Computed values

Calculations on a surface O atom (bonded to H, and to C of the adsorbate; donating an H bond to O; 0.5 Å above the adsorbate-free surface's top heavy atom) beside reacted CO2 (turned into CHO3 (with OH from the slab, on Hf)) on amorphous HfO2 with 6.7 OH per nm² (coverage 0.84 per nm²) with r2SCAN ΔSCF on r2SCAN+rVV10 geometries (remark: its lab check passed, but had no case like this; one small patch, and a learned potential made the glass; other products may be lower) yield a core-level O 1s binding energy (from the vacuum level of the adsorbate-free surface, calibrated to one measured line) of 537.30 eV, a core-level O 1s binding-energy shift (relative to the substrate's own line) of 2.96 eV, an initial-state part of the O 1s shift (relative to the substrate's own line) of 1.25 eV and a final-state (screening) part of the O 1s shift (relative to the substrate's own line) of 1.71 eV.
With DFT-PBEsol, we obtain for O atoms randomly occupying interstitial sites in RhAl [Pm-3m, no. 221] (c = 11.8/100 per lattice site) (remark: not fully relaxed) a root-mean-square displacement of the atoms from their lattice sites of 0.24 Å, a largest principal strain against the perfect crystal at equal volume (in any cell, uncertain by up to 2 points) of 1.5 %, a mean number of Al neighbors of an interstitial of 2.1 and a mean number of Rh neighbors of an interstitial of 2.
With LAK on r2SCAN geometries, we obtain for an O atom (bonded to 2 Ga and 1 Zn; 3.22 Å from the defect) at interstitial H (charge +1; as a hydroxyl; nearest metals Zn at 2.5 Å, Zn at 2.6 Å, Zn at 2.6 Å, Zn at 2.9 Å and Zn at 3.0 Å) in a-In–Ga–Zn–O with cation ratio In:Ga:Zn = 1:1:2 (remark: such values missed their lab check; a learned potential made the glass; includes a lasting rearrangement of the glass) a quadrupole coupling C_Q of ¹⁷O of 5.83 MHz.
Calculations on an inhibitor layer of butanal (bound by butanal → C4H7O* + ½ H2) on clean Pt(111) (1.67 nm² supercell, coverage of 0.6 molecules/nm²) with r2SCAN+rVV10 yield a work function of 5.25 eV.
With RPBE//rev-vdW-DF2, we obtain for Si(CH3)(OH)(ads) on Ru(0001) (remark: the same calculation in rev-vdW-DF2 missed its lab check) a formation energy (against CH4(g), SiH4(g), H2O(g) and H2(g)) of -1.27 eV.
Calculations on an O atom (bonded to 1 In and 3 Zn; 3.57 Å from the defect) at interstitial H (charge +1; as a hydroxyl; nearest metals Zn at 2.3 Å, Zn at 2.5 Å, In at 2.6 Å, Zn at 2.9 Å and In at 2.9 Å) in amorphous In-Zn oxide (In:Zn = 1:1) with LAK on r2SCAN geometries (remark: such values missed their lab check; a learned potential made the glass; the sign means little, as η is near 1) yield a quadrupole coupling C_Q of ¹⁷O of -1.47 MHz.
Calculations on Mo [Im-3m] (under a constant hydrostatic pressure of 4 GPa, in tension along [100], other stresses relaxed, stress and strain counted from the hydrostatic state) with DFT-r2SCAN yield a stiffness of the softest long-wavelength acoustic wave (at 12.5% tensile strain) of 9.5 GPa.
With HISS, we obtain for Cl occupying the oxygen site in amorphous 3:2:1 In-Ga-Zn oxide (O site, original bond lengths 2.01 Å (Zn), 2.04 Å (In), 2.10 Å (In)) (remark: a learned potential made the glass; not checked against measurements; one site in one model) a reaction energy of filling the O vacancy (negative if favourable) (from ½Cl2, charge 0 when empty and +1 when filled, Fermi level at the conduction band minimum) of -1.63 eV and a reaction energy of filling the O vacancy (negative if favourable) (from ½Cl2, charge +2 when empty and +1 when filled, Fermi level at the conduction band minimum) of -2.08 eV.
With LAK on r2SCAN geometries, we obtain for an O atom (bonded to 2 In and 1 Ga; 2.60 Å from the defect) at interstitial H (charge -1; as H on metal; nearest metals Ga at 1.6 Å, In at 1.8 Å, Ga at 3.3 Å, In at 3.3 Å and In at 3.5 Å) in amorphous indium-gallium oxide (1:1 In:Ga) (remark: such values missed their lab check; a learned potential made the glass; usually not the lowest form at this charge; includes a lasting rearrangement of the glass) a quadrupole coupling C_Q of ¹⁷O of 5.52 MHz.
With transition-state theory on HSE06-D3(BJ)//r2SCAN+rVV10, we obtain for the reaction O-H* + Hf(MeCp)2Me(OMe) → O-Hf(MeCp)2Me* + MeOH (Hf(MeCp)2Me(OMe) = methoxo(methyl)bis(methylcyclopentadienyl)hafnium) on a-Al2O3 (7.2 OH/nm²) (supercell area 2.22 nm², p_gas = 10 Pa) (remark: r2SCAN+rVV10 missed its lab check on sticking probabilities; a lower path may exist; includes a rearrangement of the surface; one patch of a glass that a learned potential made; the slab has a lower form; with estimated vibrations) a log10 of the net rate per site in s⁻¹, ignoring competing reactions (150 °C) of 3.8, a log10 of the net rate per site in s⁻¹, ignoring competing reactions (250 °C) of 2.4, a log10 of the net rate per site in s⁻¹, ignoring competing reactions (350 °C) of 1.3 and a log10 of the net rate per site in s⁻¹, ignoring competing reactions (450 °C) of 0.5.
With r2SCAN+rVV10//rev-vdW-DF2, we obtain for CH3CH2CH2CH3 adsorbed on the Si-terminated (112) surface of tetragonal WSi2 (remark: the same calculation in rev-vdW-DF2 missed its lab check) an adsorption energy (negative if bound) of -0.40 eV and a formation energy (against CH4(g) and H2(g)) of 1.81 eV.
With rev-vdW-DF2, we obtain for NH2 adsorbed on the Si-terminated (112) surface of tetragonal MoSi2 a net Bader charge on the adsorbate of -0.74 e, a work function change on adsorption (one adsorbate per 1.24 nm²) of -0.31 eV and a highest harmonic wavenumber of the adsorbate of 3559 cm-1.
Calculations on a Re substitutional (Re_Si) in c-Si (charge +1, spin 1, about Td symmetry, nucleus: Si with 4 Si at 2.35 to 2.37 Å, 3.88 Å from the atom with the most spin, mean of 12 alike) with DFT-HSE06 (remark: a mean over unlike nuclei or directions; the isotropic part lacks core polarization) yield an isotropic ²⁹Si hyperfine coupling a of -12.9 MHz and an axial ²⁹Si hyperfine coupling b (A∥ = a + 2b) of -1.62 MHz.
Calculations on the 180° ferroelectric domain wall parallel to (010) in the polar orthorhombic (Pca2_1) phase of ZrO2 (with the tetragonal pattern reversed and the polar layers shifted by half a cell, strained across the polar axis by +3% along a and 0% along b) with DFT-r2SCAN (remark: not checked against measurements) yield a change in polarization across the wall (with oxygen staying in its cation tetrahedron) of 86.1 μC/cm².
Calculations on TiO2 in the anatase structure (monodomain C2/m phase under (101) epitaxial strain of +3%, referred to ideal anatase axes, fixed-strain response at 0 K) with DFT (LDA) (remark: the same calculation in r2SCAN+rVV10 missed its lab check) yield a permittivity between fields of ±1 MV/cm (normal to the film) of 39.8, a polarization induced by 1 MV/cm (normal to the film) of 3.44 μC/cm² and an energy density stored at 1 MV/cm (normal to the film) of 1.71 J/cm³.
Calculations on chlorine substituting for oxygen in amorphous InGaZnO4 generated with a cooling rate of 270 K/ps (at the oxygen position bound to zinc at 1.89, 1.95 and 2.10 Å and to indium at 2.17 Å before defect formation) with DD-PBE0 (remark: a learned potential made the glass; not checked against measurements; one site in one model; includes a lasting rearrangement of the glass) yield a reaction energy of filling the O vacancy (negative if favourable) (from ½Cl2, charge 0 when empty and +1 when filled, Fermi level at the conduction band minimum) of -2.16 eV and a reaction energy of filling the O vacancy (negative if favourable) (from ½Cl2, charge +2 when empty and +1 when filled, Fermi level at the conduction band minimum) of -3.54 eV.
Calculations on aqueous In-Sb scission with HCl as the etching species (In(OH)2(H2O)-SbH2 cluster for InSb) (route starting with metal binding of the new group, in 1 M pre-associated etchant with 3 extra explicit solvent waters) with ωB97M-V/SMD//B3LYP-D4 (remark: this method missed its lab check; the metal has fewer neighbors than in many solids, so may react far more easily than its film; the metal may hold too few waters; ωB97M-V's barriers on metals are below measured ones) yield a gas-phase electronic part of the Gibbs energy barrier at 25 °C of 181.0 kJ/mol, a continuum solvation part of the Gibbs energy barrier at 25 °C of -41.4 kJ/mol, a zero-point part of the Gibbs energy barrier at 25 °C of -13.4 kJ/mol, a thermal enthalpy part of the Gibbs energy barrier at 25 °C of -3.4 kJ/mol and an entropic (-TΔS) part of the Gibbs energy barrier at 25 °C of 10.6 kJ/mol.
Calculations on breakdown of CH2NH already adsorbed on Al-terminated θ-CuAl2(001) into co-products CH2* and NH* with harmonic transition-state theory on r2SCAN+rVV10//rev-vdW-DF2 (remark: the same calculation in rev-vdW-DF2 missed its lab check on barriers) yield a log10 of the forward rate constant in s⁻¹ (200 °C) of -1.9, a log10 of the forward rate constant in s⁻¹ (300 °C) of 0.9, a log10 of the forward rate constant in s⁻¹ (400 °C) of 2.9, a log10 of the backward rate constant in s⁻¹ (300 °C, per site at unit coverages) of -10.0 and a log10 of the reaction probability per collision from the gas (300 °C) of 0.0.
With ωB97M-V//ωB97X-D3(BJ), we obtain for Cd(OH) → Cd + OH (gas phase) (remark: not checked against measurements) a bond dissociation energy at 0 K of 1.41 eV.
Calculations on BaPtP [P213] (r2SCAN structure) with r2SCAN + Boltzmann transport with a constant mean free path (remark: not checked against measurements) yield a transverse orbital magnetoresistance Δρ/ρ (averaged over three axes, with field times mean free path at 100 T nm) of 2.3 %, a transverse orbital magnetoresistance Δρ/ρ (averaged over three axes, with field times mean free path at 1000 T nm) of 140 %, a longitudinal orbital magnetoresistance Δρ/ρ (averaged over three axes, with field times mean free path at 100 T nm) of 0.50 % and a longitudinal orbital magnetoresistance Δρ/ρ (averaged over three axes, with field times mean free path at 1000 T nm) of 6.9 %.
With PBE0-D3(BJ)//ωB97X-D3(BJ), we obtain for the gas-phase dissociative electron attachment e⁻ + GeMe3(NC4H8) → GeMe3⁻ + NC4H8 (ligand: pyrrolidino) (remark: not checked against measurements) a thermochemical threshold energy at 0 K of 1.95 eV.
With DFT-r2SCAN, we obtain for a suspended (100)-oriented film, 0.64 nm in thickness, of TiN [Fm-3m, no. 225] (slab of 3 atomic layers, ordered N adlayer (5.6 atoms/nm²) on the top surface, 300 K, transport along [011], projected onto atomic spheres) (remark: the adsorbed layer is unstable against desorbing as molecules) a share of the ballistic conductance (on the adsorbed N) of 1.6 %, a share of the ballistic conductance (layer 1 from the top, Ti/N) of 21.4 %, a share of the ballistic conductance (layer 2 from the top, Ti/N) of 40.5 % and a share of the ballistic conductance (layer 3 from the top, Ti/N) of 36.5 %.
With r2SCAN-D4//PBE0-D3(BJ), we obtain for the gas-phase reaction CH3CHCHN(CH3)CH3 → HN(CH3)2 + CH3CCH (remark: not checked against measurements) a reaction enthalpy at 298 K of 158.3 kJ/mol.
Calculations on an Co monomer at a B step, the kind with triangular microfacets, on Co(0001) with transition-state theory on RPBE (remark: the same calculation in r2SCAN+rVV10 missed its lab check on barriers; the prefactor is assumed, and may be tenfold off) yield a rate per path of descending the step by exchange (25 °C) of 3.5e+07 s⁻¹, a rate per path of descending the step by exchange (100 °C) of 3.3e+08 s⁻¹, a rate per path of descending the step by exchange (250 °C) of 4.3e+09 s⁻¹ and a rate per path of descending the step by exchange (400 °C) of 1.8e+10 s⁻¹.
With rev-vdW-DF2 on r2SCAN+rVV10 geometries, we obtain for one H2O molecule in HfSiO4 (amorphous) (passing through a ring of 2 Hf, 5 Si and 7 O at one periodic cell's bottleneck, centred 1.46 Å from the nearest atom of the undisturbed structure, closest contact 1.60 Å between H of the gas and O of the glass) (remark: not checked against measurements; a learned potential made the glass; for the intact gas, which may also react with the glass; a lower path may be missing) a barrier to permeation (highest point of the easiest path through the glass, relative to the free gas) of 0.86 eV and a barrier to diffusion (highest point of the easiest path through the glass, relative to the lowest site) of 2.11 eV.
Calculations on H_i near the a-Al2O3/a-InGaZn4O7 interface (host a-InGaZn4O7, depth from interface 2: 2.1 Å, bonded neighbors: 1 O at q = +1, 1 O at q = -1) with HISS (remark: one site in one model; shallow levels aren't counted) yield a stable charge across the gap of amorphous InGaZn4O7 of 1 e.
With PBE0-D3(BJ)//ωB97X-D3(BJ), we obtain for the gas-phase DEA channel ZnH(CH=CH2) + e⁻ → ZnH⁻ + C2H3 (remark: not checked against measurements) a thermochemical threshold energy at 0 K of 2.55 eV.
Calculations on the Zr adatom on Si/Zr-terminated C49 ZrSi2(001) (ideal cut) with DFT-r2SCAN (remark: this method missed its lab check on pure metals' adatoms; its lowest form is Zr on Si's site plus Si adatom; a lower path may exist; uses lower magnetic states in which it wasn't relaxed; this ideal face wouldn't be stable in equilibrium) yield a migration barrier counted from the lowest metastable state on its path (across [100]) of 3.14 eV and a saddle-point energy relative to the unreconstructed defect (across [100]) of 3.20 eV.
With HSE06 on r2SCAN geometries, we obtain for a Zn atom (bonded to 4 O; 3.89 Å from the defect) at an O vacancy (charge +2; the missing O was bonded to 4 Zn; nearest metals Zn at 2.0 Å, Zn at 2.4 Å, Zn at 2.4 Å, Zn at 2.5 Å and Zn at 3.2 Å) in amorphous indium-zinc oxide (1:5 In:Zn) (remark: such values missed their lab check; a learned potential made the glass; includes a lasting rearrangement of the glass) a quadrupole coupling C_Q of ⁶⁷Zn of -21.4 MHz.
Calculations on an O atom (bonded to 3 Ga at 1.84 to 1.87 Å) in amorphous Ga-Zn oxide (Ga:Zn = 2:1) (defect-free, quenched sample 1) with LAK on r2SCAN geometries (remark: such values missed their lab check; a learned potential made the glass) yield a quadrupole coupling C_Q of ¹⁷O of 5.53 MHz.
Calculations on gaseous MoF3⁻ (quintet, anion of: molybdenum trifluoride) with r2SCAN-D4//ωB97X-D3(BJ) (remark: a ground state's spin is unsure) yield an electronic energy of the triplet relative to the quintet of 0.18 eV.
Calculations on MgCp2 adsorbed on bare bixbyite Y2O3(111) (molecular adsorption, coverage 0.52 nm⁻²) with rev-vdW-DF2//r2SCAN+rVV10 (remark: not checked against measurements; partly dissociated, with a bond stretched by over 18%) yield an adsorption energy (negative if bound) of -1.99 eV.